Simulation summary

La2PtGe (P21/m) / DFT (r2SCAN) / mean imaginary dielectric constant ε₂ due to interband transitions at wavelengths of 800 to 2500 nm 28
BaCaLaSbO6 (P-1) / DFT (r2SCAN) / mean atoms-in-molecules (AIM) basin volume for Ba 22.4 Å3 / mean atoms-in-molecules (AIM) basin volume for Ca 13.5 Å3 / mean atoms-in-molecules (AIM) basin volume for La 18.0 Å3 / mean atoms-in-molecules (AIM) basin volume for Sb 9.1 Å3 / mean atoms-in-molecules (AIM) basin volume for O 14.9 Å3